Computed values

| Crystal | System | Functional | Remark | ¹⁷O C_Q [MHz] |
|---|---|---|---|---|
| amorphous In-Ga-Zn oxide (In:Ga:Zn = 2:3:1) | O atom (bonded to 1 In, 1 Ga and 1 Zn; 3.20 Å from the defect) at an O vacancy (charge +2; the missing O was bonded to 2 Ga and 1 Zn; nearest metals Zn at 2.2 Å, In at 2.5 Å, Ga at 2.7 Å, Ga at 3.0 Å and Zn at 3.2 Å) | LAK on r2SCAN geometries | such values missed their lab check; a learned potential made the glass | 5.64 |